amorphous nickel-iridium-aluminum-phosphorus (36 at.% Ni, 28 at.% Ir, 20 at.% Al and 16 at.% P) was studied in DFT-r2SCAN (remark: a learned potential made the glass), where its mass density ρm equals 10.9 g/cm³.
amorphous Si-Ba-Pb-Te-O (cation ratio Si:Ba:Pb:Te = 38:28:22:12) was studied in r2SCAN+rVV10 (remark: a learned potential made the glass; this method failed its lab check; its conductivities tend to be low), where its Allen-Feldman thermal conductivity at 100 K equals 0.249 W/mK, its Allen-Feldman thermal conductivity at 150 K equals 0.300 W/mK, its Allen-Feldman thermal conductivity at 200 K equals 0.333 W/mK, its Allen-Feldman thermal conductivity at 250 K equals 0.356 W/mK, its Allen-Feldman thermal conductivity at 400 K equals 0.394 W/mK and its Allen-Feldman thermal conductivity at 500 K equals 0.408 W/mK.
Within r2SCAN with HSE06's shift, amorphous Sb31As19Se50 (remark: a learned potential made the glass) is found to have an index of refraction (n) for 1550 nm light of 3.470.
Tl incorporated on the Hf site (TlHf) in amorphous HfO2 (mean across sites) was studied in DFT-HSE06 (remark: this method missed its lab check; a learned potential made the glass), where its vertical defect level above Ev, charge state -3 to -2 equals 1.37 eV and its EC − Et, vertical transition -3 → -2 equals 4.25 eV.